DFT results

AgCdInPo3 [Cm] by r2SCAN+rVV10 → net moment 0.00 μB/atom
Sr2La2MgSn3O12 [P1, no. 1] by r²SCAN → net moment 0.00 μB/atom
lithium tin telluride (LiSn2Te3) [P-3m1, no. 164] by r2SCAN+rVV10 → net moment 0.00 μB/atom
Tm3N2S [P-3m1, no. 164] by r²SCAN (remark: 4f moments left out) → net moment 0.00 μB/atom
ordered SiTe0.5S0.5 [Pm, no. 6] by r2SCAN+rVV10 → net moment 0.00 μB/atom
barium hexafluorotitanate [Fm-3m, no. 225] by r2SCAN+U+rVV10 → net moment 0.00 μB/atom
Co-Al compound CoAl2 [Fd-3m, no. 227] by r²SCAN → net moment 0.00 μB/atom
bismuth scandium molybdenum oxide (Bi3ScMo2O12) [C2/c, no. 15] by r²SCAN → net moment 0.00 μB/atom